Task: estimate the PBEsol+DMFT result for HfCr4Zn3 in P4/mmm (on the lattice of HfCr4Al3).
Answer: largest lasting moment of a d shell in the paramagnet 3.711 μB and largest instantaneous moment of a d shell 3.895 μB